Simulation summary

thermal ALD of Co on Co(0001) from CoCl2, then (CH3)2NNH2, doses: 10 Pa for 2 s then 100 Pa for 10 s, with 5 s purges by a mean-field microkinetic model on RPBE//rev-vdW-DF2 (worse than guessing on published processes) (remark: this model missed its lab check; growth may be false or begin too cold, as the functionals may put it too far downhill; no growth of Co) -> net per-cycle Co growth at 100 °C 0.00 atoms/nm², net per-cycle Co growth at 200 °C 0.00 atoms/nm², net per-cycle Co growth at 300 °C 0.00 atoms/nm², net per-cycle Co growth at 400 °C 0.00 atoms/nm²
thermal ALD of CoSi2 on Co/Si-terminated CoSi2(110) from Co(CO)3(NO), then SiHCl3, then H2, doses: 10 Pa for 2 s then 100 Pa for 10 s then 100 Pa for 10 s, with 5 s purges by a mean-field microkinetic model on RPBE//rev-vdW-DF2 (worse than guessing on published processes) (remark: this model missed its lab check; the model has no sink for the precursor's carbon, so any that stays limits growth; some by-products' volatility is assumed; saturation is unsure, as dense layers rebuild the surface; no growth of CoSi2, with solid SiO2 favoured; that may be false, as this functional puts deposition too far uphill) -> net per-cycle Co growth at 400 °C -0.063 atoms/nm², net per-cycle Si growth at 400 °C -0.12 atoms/nm²